{"formula": "PbZrO3", "sg": "Pbam", "case": "Ga on Zr's site", "xc": "DD-RSH-CAM", "remark": "this charge state isn't settled", "nearest-neighbour Ga–O distance, charge state +3 [Å]": 1.84, "displacement of Ga from the lattice site in charge state +3 [Å]": 0.41, "nearest-neighbour Ga–O distance, charge state -1 [Å]": 1.88, "displacement of Ga from the lattice site in charge state -1 [Å]": 0.16}